Simulation summary

NiLu2S4 in #227 by PET-OMat-S (machine-learned potential) (remark: not the ground state) -> formation energy -1.43 eV per atom
Zn2HfSiO6 in #146 by SevenNet-0 (machine-learned potential) -> volume 10.3 Å³ per atom